First-principles data

Task: estimate the PBEsol result for neutral antisite Cu on the Pd sublattice (CuPd) (8-fold site) in Pd₃AgCu₂ (P4/mmm, #123) (24-atom cell).
Answer: DOS near E_F (about ±0.4 eV) 0.811 states/eV per atom

Q: What does optB88-vdW give for Zr incorporated on the Sc sublattice (ZrSc) (next to 3 Al, 4 Cu, 1 Ir and 6 Sc) in Sc₄IrCu₂Al (R3̄m, #166) (1 in 16)?
A: The DOS near E_F (about ±0.4 eV) is 0.643 states/eV per atom.

Task: estimate the HSE06 result for neutral antisite Mg on the Ga sublattice (MgGa) in MgRuNiGa (F4̄3m, #216) (32-atom cell).
Answer: DOS near E_F (about ±0.4 eV) 0.322 states/eV per atom

Task: estimate the PBEsol result for a neutral Se monovacancy (VSe) (site 1 of 3) in SrY₄Se₅ (R3̄m, #166) (30-atom cell).
Answer: DOS near E_F (about ±0.4 eV) 0.427 states/eV per atom

Q: What does HSE06 give for a neutral Au monovacancy (VAu) (site 2 of 2) in SrAuAs (P6̄m2, #187) (36-atom cell)?
A: The DOS near E_F (about ±0.4 eV) is 0.094 states/eV per atom.

Task: estimate the r2SCAN result for Cd substituting for Ag (5-fold site) in BaAg3Sn (I4mm) (1 in 15) (remark: doubtful: the average over energy may be far from the value at the Fermi level itself, and can even change the other way).
Answer: DOS near E_F (about ±0.4 eV) 0.386 states/eV per atom

Task: estimate the r2SCAN result for Nb substituting for Ta in TaIr (P4/mmm) (12.5% Nb).
Answer: DOS near E_F (about ±0.4 eV) 0.613 states/eV per atom

Q: What does r2SCAN give for Ag incorporated on the In sublattice (AgIn) in Pd₉In₂Sb (P4/mmm, #123) (1 in 8)?
A: The DOS near E_F (about ±0.4 eV) is 0.615 states/eV per atom.